Computed values

PBEsol+SOC predicts that cubic Cu₇W (No. 225) has an electronic DOS in a window of about ±0.2 eV centered on the Fermi energy of 0.942 states/eV per atom.

r2SCAN+rVV10 gives trigonal ReSnS₄ (No. 156) an electronic DOS in a window of about ±0.2 eV centered on the Fermi energy of 0.283 states/eV per atom, an isotropic shear modulus μ (Hill approximation) of 23.41 GPa, a Young's modulus E in the Hill approximation of 60.59 GPa and a Voigt-Reuss-Hill Poisson ratio ν_VRH of 0.294.